{"formula": "t-zirconium oxide", "case": "(100) surface plane, 3.6 Å thick", "xc": "PBE", "CBM depth below vacuum [eV]": 2.49, "expt.": "ZrO2 (phase not stated): electron affinity 2.5 eV"}